First-principles data

## CaPt₄P₂ [No. 136], neutral P-site vacancy, 28-atom cell, from the pure elements
LDA results
remark: doubtful: it includes the strain energy of another functional's geometry
formation energy: 2.3 eV

## Pb3CdSn3Te7 [P1], neutral Te vacancy (site 7 of 7), 28-atom cell, from the pure elements
r²SCAN results
formation energy: 2.2 eV

## Ba₄P₂S [No. 141], Sb at the P position, 1 in 8
r2SCAN+SOC results
remark: doubtful: it includes the strain energy of another functional's geometry
substitution energy: 0.3 eV

## Rb₂CrCl₄(001) surface [No. 139], 7.9 Å film
TM results
density of states within about 0.2 eV of the Fermi level: 0.118 states/eV per atom
spin polarisation near the Fermi level: 100 %
largest spin moment on one atom: 3.712 μB

## AlB2-type MgB₂, Cr at the Mg position, 1 in 8
HISS results
density of states within about 0.4 eV of the Fermi level: 0.148 states/eV per atom
spin polarisation near the Fermi level: -4.41 %
net spin moment of the cell: 3.08 μB
largest spin moment on one atom: 3.046 μB

## SbInSeTe₂ [No. 160]
rev-vdW-DF2 results
remark: doubtful: the gap is so narrow that the bands may be crossed or inverted
calculated band gap: 0.0 eV

## YHf₄Ru₅(110) surface [No. 123], 6.9 Å film
GGA-PBEsol results
surface energy: 2.4 J/m2

## Hf₃TiS₂Se₆ [No. 156]
r2SCAN+D3(BJ) results
lattice constant a: 3.676 Å
lattice constant c: 24.29 Å

## Ga₈P₂As₄BiSb [No. 121]
GGA-PBEsol results
volume: 24 Å³/atom

## Pb2Ti3O8 [C2/m], (110) surface, 16.0 Å film
HSE06 results
mean distance to the nearest neighbour: 1.947 Å
distance between the film's outermost nuclei: 14.09 Å
shortest distance between two atoms: 1.726 Å

## Ga₄AlAsSb₄ [No. 160], Cd at the Al position, 1 in 4
HSE06 results
substitution energy: 1.1 eV

## Ti₂TaMn₃(101) surface [No. 123], 11.3 Å film
GGA-PBEsol results
remark: doubtful
work function: 3.9 eV

## Cd₂In₃AlO₈ [No. 166], Ge at the In position, 1 in 6
HSE06 results
calculated widest gap near the Fermi level: 2.215 eV
calculated gap between filled and empty levels: 0.000 eV

## Ta₂W₃S₅Se₅ [No. 8]
TM results
density of states within about 0.4 eV of the Fermi level: 0.250 states/eV per atom

## LiLuTe₂(112̄0) surface [No. 166], 10.5 Å film
mBEEF results
ionization energy: 5.1 eV

## Ba3SiO5 [I4/mcm], Re substituting for Si, 1 in 4
r²SCAN results
net spin moment of the cell: 1 μB

## TiMoC(112̄0) surface [No. 160], 7.5 Å film
HISS results
remark: doubtful: it includes the strain energy of another functional's geometry
surface energy: 3.3 J/m2

## MgGeP₂ [No. 122]
DD-r2SCANH results
calculated widest gap near the Fermi level: 2.330 eV
calculated gap between filled and empty levels: 2.330 eV
expt.: MgGeP2 (sphalerite, F-43m): band gap = 2.0 eV

## Sr₂IrNiO₆(100) surface [No. 87], 8.2 Å film
HSE06 results
net magnetic moment: 0.4 μB/atom

## AuSnSb [No. 198]
r2SCAN+SOC results
calculated band gap: 0.0 eV

## TlMnVCl₆(112̄0) surface [No. 149], 6.3 Å film
r²SCAN results
mean distance to the nearest neighbour: 2.373 Å
distance between the film's outermost nuclei: 6.206 Å
shortest distance between two atoms: 2.210 Å

## PbSbO₂I [No. 63]
BEEF-vdW results
remark: doubtful
hole mass (harmonic mean over directions): 1.060 m_e

## ZrTi₂SnS₈ [No. 10], neutral Sn antisite on the Ti site (site 2 of 2), 24-atom cell
PBEsol+DMFT results
largest lasting moment of a d shell in the paramagnet: 0.046 μB
largest instantaneous moment of a d shell: 1.418 μB

## CaZrIr₄Si₄ [No. 123], Bi at the Si position (site 2 of 2), 1 in 16
rev-vdW-DF2 results
remark: doubtful: it includes the strain energy of another functional's geometry
substitution energy: 3.0 eV

## Mg₂CuGaSe₄ [No. 121], I at the Se position, 1 in 20
DD-r2SCANH results
calculated widest gap near the Fermi level: 1.441 eV
calculated gap between filled and empty levels: 0.698 eV
net spin moment of the cell: 1 μB
largest spin moment on one atom: 0.264 μB

## La₅Ag₄Al [No. 123]
PET-OMat-S (machine-learned potential) results
volume: 28 Å³/atom

## alpha-MoB2 [P6/mmm]
PBEsol+D3(BJ) results
density of states within about 0.4 eV of the Fermi level: 0.480 states/eV per atom

## ordered Zr₀.₅Ti₀.₅O₂, (110) slab, about 7 Å thick ({100} on the underlying tetragonal axes)
BLYP results
ionization energy: 7.4 eV

## Ga3AlPSb3 [P3m1], (11-20) surface, 8.4 Å film
LDA results
ionization energy: 5.0 eV

## Sr4NbSb3O14 [Cm]
r²SCAN results
mean electron effective mass: 0.46 m_e

## scheelite-type CaMoO4 [I41/a], Sc substituting for Ca, 1 in 8
SOGGA results
remark: doubtful: it includes the strain energy of another functional's geometry
substitution energy: 0.6 eV

## CuCd₂InS₄(100) surface [No. 121], 5.6 Å film
r²SCAN results
surface energy: 0.9 J/m2